Calculated properties

transition-state theory on HSE06-D3(BJ)//r2SCAN+rVV10 (no better than guessing on published processes) gives the initial uptake of tricarbonyl(trimethylenemethane)ruthenium with no inhibitor on (2×1)-reconstructed Si<sub>0.5</sub>Ge<sub>0.5</sub>(100) with every dimer atom capped by one H, versus a-SiO<sub>2</sub> bearing 4.1 OH nm⁻² (precursor at 10 Pa) (remark: r2SCAN+rVV10 missed its lab check on sticking probabilities; first steps on ideal surfaces, not a film's selectivity; one patch of a glass that a learned potential made; the limits are for a further step that takes 1 s or no time; the reference surface relaxed to a lower form; the slab has a lower form; this approach missed its lab check on selectivity; uptake on H-terminated SiGe is rough) a lower limit of the log10 uptake rate ratio (H-terminated SiGe to SiO<sub>2</sub>) at 250 °C of -7.5, a lower limit of the log10 uptake rate ratio (H-terminated SiGe to SiO<sub>2</sub>) at 350 °C of -6.0, a log10 relative uptake rate on H-terminated SiGe vs. SiO<sub>2</sub> at 250 °C (upper limit) of -5.3 and a log10 relative uptake rate on H-terminated SiGe vs. SiO<sub>2</sub> at 350 °C (upper limit) of -2.0.